Simulation summary

HfS2 [P-3m1, #164], 1T polytype, in tension along [2-1-10], other stresses relaxed
functional: r2SCAN+rVV10
remark: past the first instability in r2SCAN+rVV10
interatomic distance of the most elongated Hf-S neighbor pair at 25.6% strain in tension: 2.756 Å